r2SCAN+rVV10 run on CO adsorbed on bare α-quartz SiO2(0001), closed by siloxane bridges, coverage 0.70 per nm², intact finished: smallest interatomic distance between non-bonded adsorbate C and surface O atoms = 3.13 Å, largest-magnitude change in C-O bond length on adsorption (signed) = 0.000 Å